DFT-r2SCAN predicts that CrPdAu2 (P4/mmm) has a DOS near E$_{F}$ (about ±0.4 eV) of 0.616 states/eV per atom, a spin polarization P close to the Fermi level of 73.26 % and a maximum site-projected spin moment of 3.888 μB.